First-principles data

Tl<sub>2</sub>SiS<sub>3</sub> in No. 2 by r²SCAN+rVV10 -> theoretical density 5.71 g/cm^3, energy relative to competing phases -11 meV/atom, cohesive energy E<sub>c</sub> 3.80 eV per atom [measured: density = 5.62 g/cm³ (triclinic, calculated from lattice parameters, X-ray)]
Y<sub>2</sub>Mn<sub>2</sub>Co<sub>15</sub> in No. 166 by r2SCAN -> theoretical density 7.95 g/cm^3, energy relative to competing phases 2 meV/atom, cohesive energy E<sub>c</sub> 4.61 eV per atom, N(E<sub>F</sub>) 0.58 per eV per atom
CsPrHgTe3 in Cmcm by r²SCAN+rVV10 -> theoretical density 6.19 g/cm^3, energy relative to competing phases -29 meV/atom
Pt6GaGe in I-42m by r2SCAN -> atomic volume 15 A^3/atom
B2 MnNi in No. 221 by r2SCAN -> largest local moment 3.78 Bohr magnetons, net magnetization 2.25 T, unsigned degree of spin polarisation at E<sub>F</sub> 40 %, energetic preference for ferromagnetism over the lowest-lying alternative ordering 139 meV per magnetic atom
Zn2SnSiAs4 in I-4, element: Sn by r²SCAN+rVV10 -> span of ¹¹⁹Sn chemical isomer shifts among the tin sites 0.00 mm/s, peak separation of the ¹¹⁹Sn quadrupole doublet 0.07 mm/s
Pr<sub>2</sub>Mo<sub>3</sub>O<sub>12</sub> in No. 15 by HSE06 -> E<sub>form</sub> -2.5 eV per atom
Cr<sub>3</sub>Si<sub>4</sub> in No. 139, dilute Fe solute by r2SCAN -> dissolution energy of iron 0.17 eV, Fe dissolution enthalpy under solute-saturated conditions 0.40 eV, ΔV per Fe atom 0.6 Å3
ordered GeTe<sub>0.25</sub>Se<sub>0.75</sub>(100) surface in No. 31 by band alignment in G0W0 (on r²SCAN's bands) -> ionization energy (G0W0) 5.02 eV, depth of the G0W0 conduction band minimum below the vacuum level at the most stable surface 4.20 eV
YRh<sub>2</sub>(21-30) surface in No. 194 by r²SCAN+rVV10 -> E<sub>vac</sub> − E<sub>F</sub> 3.7 eV
Sb<sub>3</sub>Se<sub>4</sub>(201) surface in No. 12 by r²SCAN+D4 -> specific surface energy 0.1 J m⁻²
L12 TaAl<sub>3</sub>(111) surface by r2SCAN -> E<sub>vac</sub> − E<sub>F</sub> 4.5 eV [measured: TaAl3 (phase not stated): work function = 3 eV (1500 K, approximate)]